N occupying the oxygen site in amorphous 2:1:3 In-Ga-Zn oxide, O site originally coordinated by Ga (1.87 Å) and three Zn (1.97, 2.02 and 2.20 Å) by HSE06 (relaxed in HSE06) (remark: a learned potential made the glass; not checked against measurements, and a related check on crystals missed; one site in one model) -> (+/0) donor level below the conduction band 0.77 eV, (0/-) acceptor level below the conduction band 0.81 eV, (+/-) transition level above the valence band 1.50 eV, (+/0) donor level above the valence band 1.52 eV, (0/-) acceptor level above the valence band 1.48 eV